* 4H-SiC (P63mc), C on Si's site next to Cl on C's site, 4H polytype, charge +3, on the Si site with 4 C at 1.88 to 1.89 Å and the C site with 4 Si at 1.88 to 1.90 Å, atom: Si with 3 C at 1.82 Å and 1 Cl at 2.22 Å, 2.2 Å from the defect: PBEsol ΔSCF on r²SCAN geometries (remark: such values missed their lab check; the frozen core may make Si's shifts 10 to 20% too large) Si 2p BE shift referenced to the same crystallographic site in the pristine host 1.85 eV, Si 2p core-level binding energy shift relative to the average over Si sites in the perfect crystal 1.83 eV
* SiO₂/Si₃N₄, Si atom (bonded to 1 O at 1.62 Å and 3 N at 1.75 to 1.77 Å; 3.6 Å from the defect's centre; 1.6 Å into the amorphous Si3N4 from the interface) at an N vacancy with added Cl (charge 0; 1.9 Å into the amorphous SiO2 from the interface) in a stack: r²SCAN ΔSCF on HSE06 geometries (remark: atoms' shifts narrowly missed their lab check; one small model of the interface; atoms move off their sites; the frozen core made Si's shifts 12% too large in test molecules) ΔEB(Si 2p) referenced to the average line position inside the a-Si₃N₄ layer without the defect 0.87 eV
* Si4O5N2 on Si(001), Si atom (bonded to 3 Si at 2.37 to 2.45 Å; 3.2 Å from the defect's centre; 0.8 Å into the Si from the interface) at an O vacancy with added F (charge -1; 2.1 Å into the amorphous Si4O5N2 from the interface) in a stack: r²SCAN ΔSCF on HSE06 geometries (remark: atoms' shifts narrowly missed their lab check; one small model of the interface; the frozen core made Si's shifts 12% too large in test molecules) Si 2p core-level shift relative to the same atom in the defect-free structure -2.35 eV
* SiO₂ film on the Si(110) substrate, Si atom (bonded to 2 O at 1.61 to 1.62 Å and 2 Si at 2.31 to 2.35 Å; bonded to the added O; 0.9 Å into the Si from the interface) at interstitial O (charge 0; 0.3 Å into the Si from the interface) in a stack: PBEsol ΔSCF on HSE06 geometries (remark: atoms' shifts narrowly missed their lab check; one small model of the interface; the frozen core made Si's shifts 12% too large in test molecules) Si 2p core-level shift relative to the same atom in the defect-free structure 0.53 eV, contribution of initial-state effects to the silicon 2p XPS shift compared with the same atom without the defect 0.14 eV, ΔEB^final(Si 2p), screening term only, vs. the same atom without the defect 0.39 eV
* SiO₂ layer on the 4H-SiC(11̄00) surface, Si atom (bonded to 3 O at 1.65 to 1.72 Å; 1.5 Å from the defect's centre; 5.5 Å into the amorphous SiO2 from the interface) at an O vacancy (charge 0; 4.6 Å into the amorphous SiO2 from the interface) in a stack: r²SCAN ΔSCF on HSE06 geometries (remark: atoms' shifts narrowly missed their lab check; one small model of the interface; the frozen core made Si's shifts 12% too large in test molecules) Si 2p core-level shift relative to the same atom in the defect-free structure -1.01 eV
* Si₀.₇₅Ge₀.₂₅(001)/SiO₂ heterostructure with the Si₀.₇₅Ge₀.₂₅ epitaxially strained to Si, Si atom (bonded to 1 H at 1.66 Å, 3 Si at 2.32 to 2.33 Å and 1 Ge at 2.57 Å; bonded to the added H; 8.0 Å into the Si0.75Ge0.25 from the other interface) at interstitial H (charge -1; 8.9 Å into the Si0.75Ge0.25 from the interface) in a stack: r²SCAN ΔSCF on HSE06 geometries (remark: atoms' shifts narrowly missed their lab check; one small model of the interface; the alloy is an ordered stand-in; the frozen core made Si's shifts 12% too large in test molecules) Si 2p core-level shift relative to the mean binding energy inside defect-free Si₀.₇₅Ge₀.₂₅ -0.47 eV
* Si₃N₄/Al₀.₂₅Ga₀.₇₅N (polar faces), Si atom (bonded to 3 N at 1.76 to 1.83 Å and 1 Si at 2.58 Å; 1.3 Å from the defect's centre; 3.3 Å into the amorphous Si3N4 from the interface at the N face (000-1) of Al0.25Ga0.75N) at an N vacancy (charge +1; 4.0 Å into the amorphous Si3N4 from the interface at the N face (000-1) of Al0.25Ga0.75N) in a stack: PBEsol ΔSCF on HSE06 geometries (remark: atoms' shifts narrowly missed their lab check; one small model of the interface; the frozen core made Si's shifts 12% too large in test molecules) Si 2p core-level shift relative to the same atom in the defect-free structure 0.53 eV, contribution of initial-state effects to the silicon 2p XPS shift compared with the same atom without the defect 1.02 eV, ΔEB^final(Si 2p), screening term only, vs. the same atom without the defect -0.49 eV
* SiO₂-covered GaN(11̄00), Si atom (bonded to 4 O at 1.59 to 1.85 Å; 2.7 Å from the defect's centre; 5.6 Å into the amorphous SiO2 from the interface) at an O vacancy (charge +2; 5.5 Å into the amorphous SiO2 from the interface) in a stack: r²SCAN ΔSCF on HSE06 geometries (remark: atoms' shifts narrowly missed their lab check; one small model of the interface; the frozen core made Si's shifts 12% too large in test molecules) Si 2p core-level shift relative to the same atom in the defect-free structure 2.47 eV
* cubic indium phosphide (F4̄3m, #216), pair made of a substitutional Si impurity at the In site and a substitutional Be impurity at the In site, charge 0, atom: Si with 4 P at 2.30 to 2.31 Å, part of the defect: HSE06 ΔSCF on r²SCAN geometries (remark: such values missed their lab check; one k-point can split like atoms by about 0.3 eV; the frozen core may make Si's shifts 10 to 20% too large) Si 2p BE shift referenced to the silicon-on-indium defect with charge +1 -0.28 eV
* Si₃N₄/GaN (polar faces), Si atom (bonded to 4 N at 1.72 to 1.82 Å; 3.0 Å from the defect's centre; 4.1 Å into the amorphous Si3N4 from the interface at the Ga face (0001) of GaN) at an N vacancy (charge +3; 5.1 Å into the amorphous Si3N4 from the interface at the Ga face (0001) of GaN) in a stack: r²SCAN ΔSCF on HSE06 geometries (remark: atoms' shifts narrowly missed their lab check; one small model of the interface; includes a wider rearrangement of the stack; a lower structure may be missing; the frozen core made Si's shifts 12% too large in test molecules) ΔEB(Si 2p) referenced to the average line position inside the a-Si₃N₄ layer without the defect 1.29 eV
* HfO₂/SiO₂/Si(001), Si atom (bonded to 1 O at 1.62 Å and 3 Si at 2.32 to 2.35 Å; bonded to the added O; 4.7 Å into the Si from the Si/SiO2 interface at the channel's upper face) at interstitial O (charge 0; 3.5 Å into the Si from the Si/SiO2 interface at the channel's upper face) in a stack: r²SCAN ΔSCF on HSE06 geometries (remark: atoms' shifts narrowly missed their lab check; one small model of the interface; the frozen core made Si's shifts 12% too large in test molecules) ΔEB(Si 2p) referenced to the mean EB inside the Si without the defect 0.68 eV
* h-boron nitride, pair made of a B vacancy defect and a substitutional Si impurity at the B site, at the measured lattice, charge -2, atom: Si with 4 N at 1.64 to 1.92 Å, part of the defect: HSE06 ΔSCF on r²SCAN geometries (remark: such values missed their lab check; the frozen core may make Si's shifts 10 to 20% too large) Si 2p BE shift referenced to the silicon-on-boron defect with charge +1 -2.72 eV
* Si₂N₂O film on the Si(001) substrate, Si atom (bonded to 1 H at 1.47 Å, 1 O at 1.66 Å and 2 N at 1.70 to 1.71 Å; 2.1 Å from the defect's centre; 3.5 Å into the amorphous Si2N2O from the interface) at an N vacancy (charge 0; spin moment 1 μB; 2.7 Å into the amorphous Si2N2O from the interface) in a stack: PBEsol ΔSCF on HSE06 geometries (remark: atoms' shifts narrowly missed their lab check; one small model of the interface; the mean of any spin-split line; atoms move off their sites; the frozen core made Si's shifts 12% too large in test molecules) Si 2p core-level shift relative to the same atom in the defect-free structure 0.03 eV
* monoclinic HfO₂(001) film on an amorphous SiO₂ substrate, Si atom (bonded to 4 O at 1.60 to 1.65 Å; 3.5 Å from the defect's centre; 4.3 Å into the amorphous SiO2 from the other interface) at interstitial H (charge +1; 6.7 Å into the amorphous SiO2 from the interface) in a stack: HSE06 ΔSCF (remark: atoms' shifts narrowly missed their lab check; one small model of the interface; the frozen core made Si's shifts 12% too large in test molecules) Si 2p core-level shift relative to the same atom in the defect-free structure 0.82 eV
* zinc-blende GaP (F-43m), Si on Ga's site next to Si on Ga's site, charge 0, atom: Si with 4 P at 2.27 to 2.56 Å and 1 Si at 2.54 Å, part of the defect: r²SCAN ΔSCF (remark: such values missed their lab check; one k-point can split like atoms by about 0.3 eV; the frozen core may make Si's shifts 10 to 20% too large) Si 2p BE shift referenced to the silicon-on-gallium defect with charge +1 -0.77 eV, initial-state contribution to the Si 2p core-level shift relative to substitutional Si on the Ga site in charge state +1 -0.62 eV, final-state contribution to the Si 2p core-level shift relative to Si on the Ga site in charge state +1 -0.15 eV
* HfO2 on Si(001), Si atom (bonded to 1 O at 1.68 Å and 2 Si at 2.41 Å; 2.2 Å from the defect's centre; 0.2 Å into the Si from the interface) at an O vacancy with added 2 H (charge +2; 1.4 Å into the amorphous HfO2 from the interface) in a stack: PBEsol ΔSCF on HSE06 geometries (remark: atoms' shifts narrowly missed their lab check; one small model of the interface; the passivant doesn't stay bonded at the defect; the frozen core made Si's shifts 12% too large in test molecules) ΔEB(Si 2p) referenced to the mean EB inside the Si without the defect 1.12 eV, initial-state Si 2p CLS vs. the mean line of the defect-free Si interior 0.98 eV, ΔBE(Si 2p), final-state term, w.r.t. mean line inside defect-free Si 0.14 eV
* HfO2/SiO2 on Si0.75Ge0.25(001) strained to Si, Si atom (bonded to 3 O at 1.59 to 1.90 Å and 1 Si at 2.35 Å; bonded to the added O; at the Si0.75Ge0.25/SiO2 interface at the channel's upper face) at a Si dangling bond (backed by one Ge, one O and one Si) with added O (charge +1; 0.2 Å into the Si0.75Ge0.25 from the Si0.75Ge0.25/SiO2 interface at the channel's upper face) in a stack: HSE06 ΔSCF (remark: atoms' shifts narrowly missed their lab check; one small model of the interface; the alloy is an ordered stand-in; the defect has rebonded away from its first site; the frozen core made Si's shifts 12% too large in test molecules) Si 2p core-level shift relative to the same atom in the defect-free structure 2.13 eV
* amorphous SiO2 between Ru(0001) electrodes with 1.1 more O per nm², Si atom (bonded to 3 O at 1.65 to 1.67 Å and 1 N at 1.65 Å; bonded to the added N; 5.4 Å into the amorphous SiO2 from the electrode's outer plane) at N on O's site (4.4 Å into the amorphous SiO2 from the electrode's outer plane) in a stack: LAK ΔSCF on r²SCAN geometries (remark: atoms' shifts narrowly missed their lab check; one small model of the interface; the shift's zero is unsure by a few tenths of an eV; the frozen core made Si's shifts 12% too large in test molecules) ΔBE(Si 2p) vs. the defect-free a-SiO₂ average at 3–5.5 Å from the metal -2.48 eV
* model 2 of an amorphous SiO₂ film on amorphous InGaZnO₄, Si atom (bonded to 3 O at 1.61 to 1.62 Å and 1 N at 1.69 Å; bonded to the added N; 5.2 Å into the amorphous SiO2 from the other interface) at an O vacancy with added NH (charge 0; 6.3 Å into the amorphous SiO2 from the interface) in a stack: r²SCAN ΔSCF on HSE06 geometries (remark: atoms' shifts narrowly missed their lab check; one small model of the interface; the frozen core made Si's shifts 12% too large in test molecules) Si 2p core-level shift relative to the same atom in the defect-free structure -0.42 eV
* fully strained Si₀.₅Ge₀.₅ on Si(001), Si atom (bonded to 2 Si at 2.36 to 2.48 Å and 1 Ge at 2.39 Å; 2.1 Å from the defect's centre; 6.3 Å into the Si0.5Ge0.5 from the interface) at a Si vacancy (charge 0; 7.7 Å into the Si0.5Ge0.5 from the interface) in a stack: PBEsol ΔSCF on HSE06 geometries (remark: atoms' shifts narrowly missed their lab check; one small model of the interface; the frozen core made Si's shifts 12% too large in test molecules) Si 2p core-level shift relative to the mean binding energy inside defect-free Si₀.₅Ge₀.₅ -0.02 eV, Si 2p initial-state shift with respect to the average binding energy in the interior of the Si₀.₅Ge₀.₅ without the defect 0.37 eV, screening part of ΔBE(Si 2p) vs. avg. BE inside defect-free Si₀.₅Ge₀.₅ -0.39 eV
* Si₀.₅Ge₀.₅(001)/SiO₂ heterostructure with the Si₀.₅Ge₀.₅ epitaxially strained to Si, Si atom (bonded to 1 O at 1.67 Å, 1 Si at 2.38 Å and 1 Ge at 2.43 Å; 1.4 Å from the defect's centre; 0.6 Å into the Si0.5Ge0.5 from the interface) at an O vacancy (charge 0; 0.2 Å into the Si0.5Ge0.5 from the interface) in a stack: HSE06 ΔSCF (remark: atoms' shifts narrowly missed their lab check; one small model of the interface; the alloy is an ordered stand-in; the frozen core made Si's shifts 12% too large in test molecules) Si 2p core-level shift relative to the mean binding energy inside defect-free Si₀.₅Ge₀.₅ 1.35 eV
* bixbyite yttrium oxide, pair made of a substitutional Si impurity at the Y site and a substitutional F impurity at the O site, charge 0, on the Y site with 6 O at 2.25 to 2.33 Å, atom: Si with 3 O at 1.70 to 1.71 Å and 3 Y at 2.90 to 3.01 Å, part of the defect: PBEsol ΔSCF on r²SCAN geometries (remark: such values missed their lab check; the frozen core may make Si's shifts 10 to 20% too large) Si 2p BE shift referenced to the silicon-on-yttrium defect with charge +1 -1.48 eV